Q: What does PET-MAD-S 1.6 (machine-learned potential) give for a (010) slab of Ga₂AlSb₃ [Imm2, no. 44] (19.5 Å thick film)?
A: The surface energy is 0.55 J/m².

Task: estimate the PBE result for a (100) slab of orthorhombic YTiO₃ (5.7 Å thick film).
Answer: surface energy 1.10 J/m²

Task: estimate the PBEsol result for the (100) surface of stishovite (SiO2) [P42/mnm] (4.2 Å film).
Answer: electron affinity 4.17 eV
Experimentally, SiO2 (amorphous) has an electron affinity of 0.9 eV (298 K).

Q: What does r2SCAN give for a (100)-oriented film of LaScTe (ca. 9 Å thick, in the ordered crystal's own setting, outermost Sc sites occupied by Ta)?
A: The density of states within about 0.2 eV of the Fermi level is 0.858 states/eV per atom.

Q: What does PBE+D3(BJ) give for a substitutional N impurity at the O site (NO) (next to 1 Ge and 2 Si) in ordered Ge₀.₅Si₀.₅O₂ [Cmmm, no. 65] (1 in every 16 substituted) (remark: doubtful)?
A: The net spin moment of the cell is 1 μB and the largest spin moment on one atom is 0.918 μB.

Task: estimate the PBEsol result for a substitutional Cd impurity at the Sn site (CdSn) (site 1 of 2) in Ag₅HgSn₂ [Pm, no. 6] (1 in every 8 substituted).
Answer: density of states within about 0.4 eV of the Fermi level 0.252 states/eV per atom

Task: estimate the PET-OMat-S (machine-learned potential) result for NiAl₇ [P6̄m2, no. 187].
Answer: elastic constant C44 1.74 GPa and Poisson's ratio (Hill average) 0.440

Task: estimate the r²SCAN+rVV10+SOC result for a substitutional Cl impurity at the N site (ClN) (next to 6 Ti) in HfTi₂N₃ [P3̄m1, no. 164] (1 in every 12 substituted).
Answer: density of states within about 0.4 eV of the Fermi level 0.391 states/eV per atom

Q: What does PBE give for a (010) slab of Fe₂SbAsS₂ [Pc, no. 7] (11.6 Å thick film) (remark: doubtful)?
A: The electron affinity is 4.54 eV.

Q: What does r²SCAN+rVV10 give for ordered Sc₀.₅In₀.₂₅Ga₀.₁₂₅Al₀.₁₂₅N [Cm, no. 8] (remark: doubtful: it includes the strain energy of another functional's geometry)?
A: The energy of mixing from Sc4In3AlN8 and Sc4Ga3AlN8 in the Cm structure is 6.215 meV/atom.

Task: estimate the HSE06 result for a (010) slab of arsenopyrite (FeAsS) (11.2 Å thick film) (remark: doubtful: the step to a band edge, which was taken from another method's bands, may not hold here).
Answer: calculated smallest direct gap 1.243 eV
In the lab, bulk FeAsS (P21/c) shows a band gap of 0.78 eV.

Task: estimate the RPBE+D3 result for a two-dimensional structure of ordered SnSe₀.₅S₀.₅Te (remark: doubtful: it includes the strain energy of another functional's geometry).
Answer: energy of mixing from SnSeTe and SnSTe as such sheets 2.029 meV/atom

Task: estimate the PET-OMAD-S+D3(BJ) (machine-learned potential) result for a (110) slab of CdTe (4.7 Å thick film).
Answer: surface energy 0.43 J/m²

Q: What does PBEsol give for B1 PbSe?
A: The longitudinal speed of sound in a polycrystal is 3.348 km/s, the transverse speed of sound in a polycrystal is 1.905 km/s and the elastic Debye temperature is 203.6 K.
Experimentally, PbSe (Fm-3m) has a longitudinal speed of sound of 3220 m/s (NaCl type), a transverse speed of sound of 1760 m/s (NaCl type) and a Debye temperature of 138 K (cubic, single crystal).

Task: estimate the HSE06 result for a neutral S-site vacancy (VS) (site 2 of 3) in ordered Hf₀.₅Zr₀.₅S₁.₅Se₀.₅ [P3m1, no. 156] (24-atom simulation cell) (remark: doubtful: the moment doesn't fit the electron count, so bands are partly filled on this k-mesh).
Answer: calculated widest gap near the Fermi level 0.292 eV, calculated gap between filled and empty levels 0.000 eV, net spin moment of the cell 1.5 μB and largest spin moment on one atom 0.178 μB

Task: estimate the PBE result for a substitutional Se impurity at the N site (SeN) (6-fold site) in LaTaN₂O [Fmmm, no. 69] (1 in every 12 substituted) (remark: doubtful: it includes the strain energy of another functional's geometry).
Answer: substitution energy 2.57 eV

Q: What does PBE give for Mg3ZnSe4 [P-43m]?
A: The density is 3.617 g/cm³, the mean distance to the nearest neighbour is 2.538 Å, the lattice constant a is 5.930 Å, the mean distance from Zn to its 4 nearest neighbours is 2.508 Å and the mean distance from Mg to its 4 nearest neighbours is 2.588 Å.

Q: What does rev-vdW-DF2 give for a two-dimensional structure of GeSb₂Se₂Te₂ [R3m, no. 160] (1-layer) (remark: doubtful)?
A: The ionization energy is 5.90 eV.

Task: estimate the vdW-DF-cx result for a substitutional In impurity at the Sb site (InSb) (site 3 of 3) in BiSb₃S₂Te₄ [Cm, no. 8] (1 in every 9 substituted) (remark: doubtful: it includes the strain energy of another functional's geometry).
Answer: substitution energy -0.54 eV

Q: What does LDA give for the (10-11) surface of hexagonal La2O2S [P-3m1] (12.4 Å film)?
A: The electron affinity is 2.32 eV.

Q: What does LDA give for a neutral C-site vacancy (VC) in Hf₂Ti₂CN₃ [R3m, no. 160] (32-atom simulation cell)?
A: The density of states within about 0.4 eV of the Fermi level is 0.353 states/eV per atom.

Task: estimate the PBEsol result for ordered CdSe₀.₂₅S₀.₇₅ [P4̄3m, no. 215].
Answer: elastic Debye temperature 209.5 K

Task: estimate the MACE-MPA-0 (machine-learned potential) result for a (112̄0) slab of ordered Sc₀.₅Al₀.₅N [P3m1, no. 156] (5.0 Å thick film).
Answer: surface energy 1.50 J/m²

Q: What does PW91 give for a (100) slab of LiAl₃ [I4/mmm, no. 139] (6.1 Å thick film)?
A: The density of states within about 0.2 eV of the Fermi level is 0.347 states/eV per atom.

Q: What does PBE give for the (0001) surface of GaAlO3 [R-3] (17.9 Å film)?
A: The electron affinity is 2.99 eV.

Task: estimate the PBEsol result for a neutral Co-site vacancy (VCo) (4-fold site) in Co₃S₄ [I4₁/amd, no. 141] (28-atom simulation cell).
Answer: density of states within about 0.4 eV of the Fermi level 0.602 states/eV per atom

Task: estimate the PBE+D3(BJ) result for Cl substituting for S in MoVS2Se2 [P-6m2] (25% Cl).
Answer: lattice constant a 3.208 Å, lattice constant c 12.23 Å, mean distance from the doped site to its 3 nearest neighbours 2.412 Å and change in volume per atom 1.312 %

Task: estimate the PBE result for ordered AlP₀.₅Sb₀.₅ [Cm, no. 8].
Answer: volume 25.1 Å³ per atom

Q: What does r2SCAN give for a (100) slab of YNi₂B₂C [I4/mmm, no. 139] (5.3 Å thick film)?
A: The work function is 4.09 eV.

Q: What does PBE give for ordered Sn₀.₂₅Ge₀.₇₅Se₀.₅Te₀.₅ [Pm, no. 6]?
A: The mean distance from Se to its 3 nearest neighbours is 2.734 Å.

Task: estimate the PBE result for a (110) slab of BeZnO₂ [I4̄2d, no. 122] (7.6 Å thick film).
Answer: ionization energy 6.25 eV

Q: What does PBE give for a (010) slab of SnPbSTe [Cm, no. 8] (6.6 Å thick film)?
A: The surface energy is 0.32 J/m².